DFT (r2SCAN) predicts that zinc-blende Si0.5Ge0.5 (space group F-43m, No. 216) (at 2 gigapascals) has a computed band gap of 0.74 eV. Measurements on Si0.5Ge0.5 (alloy, amorphous) find an optical gap of 1.43 eV (film, hydrogenated a-Si,Ge:H, about 50 at.% Ge, magnetron sputtered, Tauc plot).
PBE+rVV10L predicts that ordered Sc0.8In0.2N (space group R-3m, No. 166) has a computed band gap of 0.43 eV.
r2SCAN+rVV10 predicts that SnMoTe4 (space group P21/m) (at 4 GPa) has a computed band gap of 0.00 eV.
DFT (PBE) gives YZr2Ni3Al3 (space group Imm2, No. 44) (+2.4% biaxial strain in (001), no Poisson relaxation) a computed band gap of 0.00 eV.
LAK gives Cs2Ba2Cl3Br3 (space group P-4m2, No. 115) a computed band gap of 4.43 eV.
DFT (PBEsol) gives ordered Hf0.75Ti0.25O2 (space group Pmm2, No. 25) (in the unit cell of Hf3ZrO8) a computed band gap of 2.51 eV.
rev-vdW-DF2 gives SnPbSi6 (space group P-42m, No. 111) (in the unit cell of SnGeSi6) a computed band gap of 0.00 eV.
hybrid DFT (HSE06) gives Ti2N2O (space group Cc, No. 9) a computed band gap of 2.47 eV.
DFT (r2SCAN) gives Ru2Co3Si10 (space group R-3m) a computed band gap of 0.00 eV.
B3PW91 predicts that S (space group P3121) has a computed band gap of 2.73 eV. Measurements on S (Fddd) find a band gap of 2.6 eV (300 K).
vdW-DF-cx predicts that MgSnO2 (space group P2_1/m, No. 11) has a computed band gap of 1.76 eV.
HSE06@PBE gives NaO4I (space group I4_1/a, No. 88) a computed band gap of 3.98 eV.